Calculated properties

[r2SCAN] tungsten at the Σ5 (310)[001] symmetric tilt grain boundary in fcc iridium, Ir-site substitution, d = 2.3 Å from the GB plane, GB area per solute 0.94 nm² (remark: this method missed its lab check): impurity segregation energy with respect to the substitutional position in bulk Ir (negative = attractive) = -0.02 eV
[r2SCAN] P segregant at the N-terminated Ir(111)/TiN(111) coincidence interface, Γ = 1/1.02 atoms/nm², 16:13 interface supercell, twisted by 13.9°, TiN lattice strained 0.8% and 0.8% (remark: not checked against measurements; an idealized interface, with no sites tried inside the TiN): ΔE_seg for the most stable segregation site, bulk Ir substitutional reference (negative = attractive) = -2.63 eV
[r2SCAN] Th at the Ir/β-Si₃N₄ coincidence phase boundary, (111) plane of Ir against (0001) plane of β-Si₃N₄, most stable interstitial site, solute density one per 1.60 nm², cells matched 25:3 at the surfaces, in-plane twist 30°, Si₃N₄ strains 3.2% and 3.2% (remark: not checked against measurements; an idealized interface, with no sites tried inside the Si3N4): impurity segregation energy with respect to the substitutional position in bulk Ir (negative = attractive) = -5.63 eV